First-principles data

Task: estimate the r2SCAN+rVV10 result for KGaSSe (C2/m).
Answer: mean bond length between the K site and its 4 nearest neighbours 3.237 angstrom

Task: estimate the r2SCAN meta-GGA result for K3AgBr3I (Cm).
Answer: mean bond length between the K site and its 4 nearest neighbours 3.313 angstrom

Q: What does r2SCAN meta-GGA give for K2ZnSnSeTe3 (Cm)?
A: The mean bond length between the K site and its 4 nearest neighbours is 3.462 angstrom.

Q: What does DFT (PBEsol) give for K2HgSnSSe3 (Cm)?
A: The mean bond length between the K site and its 4 nearest neighbours is 3.240 angstrom.